Simulation summary

Formula & Space group & measured & Method & Result \\
\hline
Fe$_7$Zr$_4$Si & R$\bar{3}$m & - & r2SCAN & mass density 7.31 g/cc; energy above the convex hull of competing phases 24 meV atom⁻¹; cohesive energy (E$_{coh}$) 5.31 eV per atom; D(E$_F$) 0.55 per eV per atom \\
La4N3F & Cmmm & - & r2SCAN & mass density 7.01 g/cc; energy above the convex hull of competing phases 23 meV atom⁻¹; cohesive energy (E$_{coh}$) 5.81 eV per atom; D(E$_F$) 0.34 per eV per atom \\
Ba10V6O25 & P-6 & - & r2SCAN & mass density 4.61 g/cc; energy above the convex hull of competing phases 22 meV atom⁻¹; cohesive energy (E$_{coh}$) 6.02 eV per atom \\
Ba4Zr4Al14Te & P2/m & - & PBEsol & mass density 3.85 g/cc; energy above the convex hull of competing phases 125 meV atom⁻¹; D(E$_F$) 0.48 per eV per atom \\
FeB-type YNi & Pnma & - & r2SCAN & mass density 6.09 g/cc; energy above the convex hull of competing phases -28 meV atom⁻¹; cohesive energy (E$_{coh}$) 4.76 eV per atom; D(E$_F$) 0.70 per eV per atom \\
Hf2SnGeO8 & I-42m & - & r2SCAN & mass density 8.67 g/cc; energy above the convex hull of competing phases 83 meV atom⁻¹; cohesive energy (E$_{coh}$) 6.30 eV per atom \\
Co2P & P4/nmm & Co2P (Pnma): density 7.546 g/cm³ (x-ray) & r2SCAN & mass density 7.61 g/cc; cohesive energy (E$_{coh}$) 4.64 eV per atom; D(E$_F$) 0.351 per eV per atom \\
Al$_2$MgTe$_4$ & R$\bar{3}$m & - & r2SCAN+rVV10 & mass density 4.51 g/cc; energy above the convex hull of competing phases 32 meV atom⁻¹; cohesive energy (E$_{coh}$) 3.42 eV per atom \\
Ga$_4$Sc$_2$O$_9$ & P6$_3$/mcm & - & r2SCAN & mass density 5.29 g/cc; energy above the convex hull of competing phases 51 meV atom⁻¹; cohesive energy (E$_{coh}$) 5.63 eV per atom \\
CeThO4 & P-3m1 & - & r2SCAN+rVV10 & mass density 8.71 g/cc; energy above the convex hull of competing phases 59 meV atom⁻¹; cohesive energy (E$_{coh}$) 7.63 eV per atom \\
Al$_2$CdMgLi$_2$P$_4$ & I$\bar{4}$ & - & r2SCAN & mass density 2.84 g/cc; energy above the convex hull of competing phases 52 meV atom⁻¹; cohesive energy (E$_{coh}$) 3.35 eV per atom \\
Pb$_2$BaS$_3$ & Immm & - & r2SCAN+rVV10 & mass density 6.33 g/cc; energy above the convex hull of competing phases 10 meV atom⁻¹; cohesive energy (E$_{coh}$) 4.20 eV per atom \\